Calculated properties

| compound | symmetry | system | theory | result |
|---|---|---|---|---|
| Ti2SiO6 | No. 5 | uniaxial strain ε = -2% along [001] | GGA-PBEsol | longest Ti bond length in the first coordination shell 1.816 Å |
| Na2ClBr | No. 166 | - | DFT-LDA | calculated energy band gap 4.16 eV |
| TaNbN2 | No. 44 | - | DFT-LDA | atomic volume 10.5 Å³/atom |
| MgCdZn2S4 | No. 156 | P3m1 ordering, 10% unlike pairs | PET-OMat-S (machine-learned potential) | heat of formation -0.90 eV atom⁻¹ |